Formula, Case, Functional, Remark, Result
amorphous SiO2 with 4.1 OH per nm², "reaction C2F3O2* + H* → CF3COOH at a full inhibitor layer of CF3COOH (bound by CF3COOH + OH* → C2O2F3* + H2O; 3.4 per nm²), 1.45 nm² cell", r2SCAN+rVV10, one patch of a glass that a learned potential made; the slab has a lower form, dTS(H–O) of the bond formed in the reaction 1.12 Å; dTS(O–Si) of the bond formed in the reaction 1.91 Å; dTS(O–H) of the bond cleaved in the reaction 1.31 Å; dTS(O–Si) of the bond cleaved in the reaction 1.80 Å; lower bound on the saddle-point imaginary frequency 196 cm-1; ZPE correction to the barrier -0.07 eV
β-Si3N4(0001) with 6.0 × 10¹⁴ cm⁻² OH and 6.0 × 10¹⁴ cm⁻² NH, "reaction N-H* + Hf(OiPr)4 → N-Hf(OiPr)3* + iPrOH (Hf(OiPr)4 = tetraisopropoxohafnium), surface cell area 1.50 nm²", r2SCAN+rVV10, the slab has a lower form, dTS(H–O) of the bond formed in the reaction 1.05 Å; dTS(Hf–N) of the bond formed in the reaction 3.22 Å; dTS(N–H) of the bond cleaved in the reaction 1.60 Å; lower bound on the saddle-point imaginary frequency 36 cm-1
OH-terminated amorphous Al2O3 (7.2 OH nm⁻²), "reaction imidazole → N2C3H3* + H* (by N-H scission), surface cell area 1.11 nm²", r2SCAN+rVV10, one patch of a glass that a learned potential made; the slab has a lower form, dTS(H–O) of the bond formed in the reaction 1.05 Å; dTS(N–Al) of the bond formed in the reaction 2.24 Å; dTS(N–H) of the bond cleaved in the reaction 1.57 Å; lower bound on the saddle-point imaginary frequency 111 cm-1
OH-terminated amorphous HfO2 (6.7 OH nm⁻²), "reaction triazole → C2H2N3* + H* (by N-H scission; triazole = 1,2,4-triazole), surface cell area 1.19 nm²", r2SCAN+rVV10, one patch of a glass that a learned potential made, dTS(H–O) of the bond formed in the reaction 1.19 Å; dTS(N–Hf) of the bond formed in the reaction 2.37 Å; dTS(N–H) of the bond cleaved in the reaction 1.31 Å; lower bound on the saddle-point imaginary frequency 633 cm-1